a-InGaZnO$_4$ (cooling rate 270 K/ps), O atom (bonded to 2 In, 1 Ga and 1 Zn at 1.96 to 2.23 Å), sample 7, generated by quenching, no defect introduced by HSE06 on r2SCAN geometries (remark: such values missed their lab check; a learned potential made the glass) -> ¹⁷O quadrupolar coupling constant C_Q -4.29 MHz